DFT results

Crystal	System	Functional	Remark	Shortest bond length Ti-Si [Å]	Longest bond length Ti-Si [Å]	Bond length Ti-Si (to the adsorbate) [Å]	Bond length Ti-Br (to the adsorbate) [Å]
pristine (001) facet of C54-type TiSi2	surface Ti atom (bonded to 8 Si, and to Si and Br of the adsorbate; level with the adsorbate-free surface's top heavy atom; one of 2 alike) beside reacted SiBr4 (split into Br2Si (on Si and Ti) and 2 × Br (on Ti)), surface coverage 0.64 nm⁻²	r2SCAN+rVV10	the thin slab distorts; the surface is metastable, as it has a lower form; other products may be lower	2.53	3.00	2.79	2.85